Simulation summary

## PtCuNi (P3m1)
SevenNet-0 (machine-learned potential) results
lowest ω_opt(Γ) (< 0 if imaginary): 15.37 cm^-1

## α-nickel molybdate (C2/m), biaxially strained by +2.4% in the (100) plane, cell otherwise fixed
DFT (r2SCAN) results
remark: doubtful
m_h* (harmonic average over directions): 4.419 m0

## Ca2MgSe3 (Immm)
SCAN+rVV10 results
remark: doubtful
CBM effective mass: 0.41 m0

## Fe3MnNi8 (C2/m)
MEAM (force field) results
Hill-averaged shear modulus G_H: 80.62 GPa
Hill-averaged Young's modulus: 210.3 GPa
polycrystalline Poisson's ratio ν (Hill average): 0.304
polycrystalline longitudinal elastic wave velocity v_l: 5.826 km/s
isotropic aggregate V_S: 3.091 km/s
Debye temperature from elastic constants: 457.6 K

## Nb5W (Cmmm)
DFT (r2SCAN) results
cell volume per atom: 17.6 Å3/atom

## YMo4Cu3O12 (Im-3)
SevenNet-l3i5 (machine-learned potential) results
cell volume per atom: 11.5 Å3/atom

## HfZr4N5 (I4/mmm), -1.2% biaxial strain parallel to (001)
AM05 results
calculated bandgap: 0.00 eV

## CaFePtSi2 (I-4m2)
SevenNet-l3i5 (machine-learned potential) results
cell volume per atom: 16.4 Å3/atom

## CrFe2Ni5 (I4/mmm), -3% biaxial strain parallel to (001)
PBEsol+SOC results
remark: doubtful
magnetic moment: 0.63 μ_B/atom

## C22Cl14 (C2/m)
rVV10 results
m_h* (harmonic average over directions): 0.867 m0

## Ge2H7NS (Cc)
G0W0+BSE results
E_B of the lowest-lying direct exciton: 0.624 eV
E_X (lowest bright state): 4.544 eV
refractive index at 589 nm including excitonic effects: 1.953

## Zn4ScAlO7 (P6_3/mmc)
DFT-PBEsol results
CBM effective mass: 0.28 m0

## K4NiO4 (C2/m), in the ferromagnetic phase
hybrid DFT (HSE06) results
calculated bandgap: 1.41 eV

## La2AlTe (R-3m)
DFT-PBEsol results
Debye temperature from elastic constants: 207.0 K

## Cd2FeHgTe4 (Pmm2), +0.75% axial strain in the [010] direction
hybrid DFT (HSE06) results
maximum distance from Hg to its first-shell neighbors: 2.843 Å
average strain perpendicular to the loading direction: -0.243 %

## Hg4SrAs2 (R-3m), -0.8% uniaxial strain along [11-20]
DFT-PBEsol results
cell volume per atom: 24.4 Å3/atom

## C5H9Br4Hg2NO2 (P1), at the lattice parameters of C5H9Cl4Hg2NO2
HSE06+D3 results
calculated bandgap: 4.03 eV

## MnPt2 (Pnma)
DFT (r2SCAN) results
density of electronic states g(E) within roughly 0.4 eV on either side of the Fermi level: 0.528 states/eV per atom
maximum local spin moment: 3.959 Bohr magnetons

## Sr2Ni3Sb4 (P-4m2)
PET-OMat-S (machine-learned potential) results
lowest ω_opt(Γ) (< 0 if imaginary): -36.57 cm^-1

## Hf2Ge2TiO10 (R3m)
DFT (r2SCAN) results
cell volume per atom: 9.7 Å3/atom

## Mg2Pt9Ir (P4/mmm)
DFT (LDA) results
density of electronic states g(E) within roughly 0.4 eV on either side of the Fermi level: 0.983 states/eV per atom

## La2GaNiO6 (R-3)
DFT (r2SCAN) results
formation energy: -2.74 eV atom⁻¹

## Fe13CoIr2 (P4/mmm)
hybrid DFT (HSE06) results
formation energy: -0.20 eV atom⁻¹

## C5H10N10S2 (P-1)
HISS results
calculated minimum vertical band gap: 2.582 eV

## Li2BaSiO4 (I-42m), +2% biaxial strain in the (100) plane
evGW@r²SCAN results
E_onset (α = 10 μm⁻¹): 8.869 eV
reflectivity R(λ = 589 nm): 5.852 %
real part of the complex refractive index at 589 nm: 1.638
absorption index k at 589 nm: 0.000
real part of the complex refractive index at 193 nm: 1.780
absorption index k at 193 nm: 0.000

## AgZnGaS3 (Cm)
PET-OMAD-S (machine-learned potential) results
remark: without LO-TO splitting
ω_max(Γ): 377 cm^-1

## Sc2ZnSb4 (P-4m2), +0.8% biaxial strain parallel to (001)
DFT (r2SCAN) results
ε_⊥ (normal to the (001) plane): -1.103 %

## C2H6Br5SeTa (Cmc21), +1.6% biaxial strain in the (100) plane
r²SCAN+rVV10 results
cell volume per atom: 20.1 Å3/atom

## ScZn5 (P6/mmm)
DFT-PBEsol results
calculated bandgap: 0.00 eV

## Ni12AlSi3 (P4/mmm)
DFT-PBEsol results
density of electronic states g(E) within roughly 0.4 eV on either side of the Fermi level: 0.791 states/eV per atom
Hill-averaged shear modulus G_H: 113.1 GPa
Hill-averaged Young's modulus: 291.6 GPa
elastic stiffness constant C11: 332.9 GPa
elastic stiffness constant C12: 180.1 GPa
elastic stiffness constant C13: 179.3 GPa

## GaB4AsSb4 (Cm)
MACE-MPA-0 (machine-learned potential) results
cell volume per atom: 19.3 Å3/atom

## SnClI3 (P6_3mc)
rev-vdW-DF2 results
cell volume per atom: 43.2 Å3/atom